DFT results

scandium cobalt phosphide ScCo6P4 in P-6m2 by r²SCAN => Sc 3d contribution to N(EF) in states per eV per Sc atom 0.036, Co 3d contribution to N(EF) in states per eV per Co atom 0.099, P 3p contribution to N(EF) in states per eV per P atom 0.021
La5PtZn4 intermetallic in P4/mmm by r²SCAN => La 5d contribution to N(EF) in states per eV per La atom 1.07, La 4f contribution to N(EF) in states per eV per La atom 0.13, Pt 5d contribution to N(EF) in states per eV per Pt atom 0.20, Zn 3d contribution to N(EF) in states per eV per Zn atom 0.015
Mg2NiAu8 intermetallic in Immm by r²SCAN => Ni 3d contribution to N(EF) in states per eV per Ni atom 1.16, Au 5d contribution to N(EF) in states per eV per Au atom 0.075
thorium beryllium carbide Th2BeC2 in I4/mmm by r²SCAN => Th 6d contribution to N(EF) in states per eV per Th atom 0.53, Th 5f contribution to N(EF) in states per eV per Th atom 0.31, C 2p contribution to N(EF) in states per eV per C atom 0.17
titanium copper oxide Ti3CuO in Cmcm by r²SCAN => Ti 3d contribution to N(EF) in states per eV per Ti atom 1.02, Cu 3d contribution to N(EF) in states per eV per Cu atom 0.22, O 2p contribution to N(EF) in states per eV per O atom 0.025
Nb2WRh in P4/mmm by r²SCAN => Nb 4d contribution to N(EF) in states per eV per Nb atom 0.86, W 5d contribution to N(EF) in states per eV per W atom 0.31, Rh 4d contribution to N(EF) in states per eV per Rh atom 0.79
Ba6AgIn5 intermetallic in Cmmm by r²SCAN => Ba 5d contribution to N(EF) in states per eV per Ba atom 0.51, Ag 4d contribution to N(EF) in states per eV per Ag atom 0.024, In 5s contribution to N(EF) in states per eV per In atom 0.046, In 5p contribution to N(EF) in states per eV per In atom 0.83
AuSr6As2N in P2_1/c by r2SCAN+rVV10 => Sr 4d contribution to N(EF) in states per eV per Sr atom 0.12, Au 5d contribution to N(EF) in states per eV per Au atom 0.004, As 4s contribution to N(EF) in states per eV per As atom 0.011, As 4p contribution to N(EF) in states per eV per As atom 0.064, N 2p contribution to N(EF) in states per eV per N atom 0.037
NbPdCu intermetallic in I4mm by r²SCAN => Nb 4d contribution to N(EF) in states per eV per Nb atom 1.30, Pd 4d contribution to N(EF) in states per eV per Pd atom 0.28, Cu 3d contribution to N(EF) in states per eV per Cu atom 0.19
Sc8MnZn2 intermetallic in C2/m by r²SCAN => Sc 3d contribution to N(EF) in states per eV per Sc atom 0.67, Mn 3d contribution to N(EF) in states per eV per Mn atom 0.53, Zn 3d contribution to N(EF) in states per eV per Zn atom 0.016
zirconium zinc arsenide Zr5ZnAs3 in P6_3/mcm by r²SCAN => Zr 4d contribution to N(EF) in states per eV per Zr atom 0.57, Zn 3d contribution to N(EF) in states per eV per Zn atom 0.014, As 4s contribution to N(EF) in states per eV per As atom 0.010, As 4p contribution to N(EF) in states per eV per As atom 0.081
Pd2ZrGa intermetallic in Fm-3m by r²SCAN => Pd 4d contribution to N(EF) in states per eV per Pd atom 0.38, Zr 4d contribution to N(EF) in states per eV per Zr atom 1.10, Ga 4s contribution to N(EF) in states per eV per Ga atom 0.034, Ga 4p contribution to N(EF) in states per eV per Ga atom 0.50